First-principles data

r2SCAN molecular dynamics run on Si (Fd-3m), Si primary knock-on atom (PKA), primary knock-on atom with 4 bonds to Si, given 14.3 eV of kinetic energy along [-0.6 1 -0.49], 18° from head-on with a bonded neighbor, aimed 0.7 Å wide of the Si atom 2.2 Å ahead, one 144-atom simulation at 0 K (remark: from the last frame, without relaxing) finished: residual Si vacancy count = 1, final count of defect atoms (interstitials + shifted atoms + antisites) = 2, N_repl (same-species replacements) = 0.00, final displacement of the primary knock-on atom = 1.2 angstrom